{"formula": "cubic ZnCuGe", "sg": "F-43m, cubic", "xc": "DFT-PBEsol", "phonon-limited resistivity at 300 K [μΩ cm]": 7.7}
{"formula": "trigonal CdZnSrF6", "sg": "P312, trigonal", "xc": "hybrid DFT (HSE06)", "highest zone-centre vibration of the computed cell [cm⁻¹]": 421.4, "energy of mixing from SrZn2F6 and SrCd2F6 in the P-31m structure [meV/atom]": 6.847}
{"formula": "Ba2CuAgN", "sg": "P4/mmm", "xc": "SevenNet-0 (machine-learned potential)", "formation energy [eV per atom]": -0.30}
{"formula": "Na2CdSiSe4", "sg": "I-42m", "xc": "DFT-PBEsol", "elastic Debye temperature [K]": 194.4}
{"formula": "cuprite (red copper oxide)", "case": "at 2 GPa", "xc": "DFT (r2SCAN)", "lowest optical phonon at the zone centre (negative if imaginary) [cm⁻¹]": 70.49}
{"formula": "Mo2TaVC2", "sg": "Cm", "xc": "DFT-PBEsol", "lowest optical phonon at the zone centre (negative if imaginary) [cm⁻¹]": 137.6, "electron-phonon coupling constant λ": 0.512, "electrons' mean free path at 300 K [nm]": 3.949}
{"formula": "tetragonal Al2PAs", "sg": "P-4m2, tetragonal", "xc": "DFT (r2SCAN)", "lattice constant a [Å]": 3.941, "lattice constant c [Å]": 5.572, "density [g/cm³]": 3.068, "mean distance to the nearest neighbour [Å]": 2.400, "shortest distance from P to its first shell of neighbours [Å]": 2.387, "longest distance from P to its first shell of neighbours [Å]": 2.387}
{"formula": "Nb2MoPt", "sg": "P4/mmm", "xc": "DFT (r2SCAN)", "resistivity times mean free path, ρλ (in the basal plane) [10⁻¹⁶ Ω m²]": 8.269, "resistivity times mean free path, ρλ (along c) [10⁻¹⁶ Ω m²]": 7.439}